Computed values

At the DFT-r2SCAN level, Ga2NiO4 (#74) shows a magnetic moment of 0.29 μB/atom.